First-principles data

* monoclinic HfO2, N–Sn defect pair (N_i–Sn_Hf), charge +2, spin 1/2, about C1 symmetry, nucleus: Hf with 7 O at 2.02 to 2.24 Å and 1 N at 2.60 Å, 2.6 Å from the atom with the most spin: DD-PBE0 on HSE06 geometries spin density integrated over the atom's Voronoi cell 0.001 electrons
* 4H-SiC, Si–Cl defect pair (Si_C–Cl_C), 4H polytype, charge +2, spin 1/2, on the hexagonal site of C and the quasi-cubic site of C, about Cs symmetry, nucleus: Si with 3 C at 1.84 Å, 1 Cl at 2.54 Å and 3 Si at 2.62 to 2.64 Å, with the most spin: PBEsol on HSE06 geometries spin density integrated over the atom's Voronoi cell 0.261 electrons
* diamond-cubic Ge [Fd-3m], N on Ge's site next to Si on Ge's site, at the measured lattice, charge 0, spin 1/2, about Cs symmetry, nucleus: Ge with 4 Ge at 2.45 Å, 6.16 Å from the atom with the most spin: DD-PBE0 on HSE06 geometries spin density integrated over the atom's Voronoi cell 0.021 electrons
* Si-I, Te–B defect pair (Te_Si–B_Si), charge 0, spin 1/2, about Cs symmetry, nucleus: Si with 4 Si at 2.36 Å, 5.8 Å from the atom with the most spin, mean of 2 alike: DFT-HSE06 (remark: the cell is far too small for this state; sensitive to the k-mesh) spin density integrated over the atom's Voronoi cell 0.006 electrons, s contribution to the site's PAW-sphere spin magnetisation 0.002 electrons, p-projected spin magnetization within the atom's PAW sphere 0.001 electrons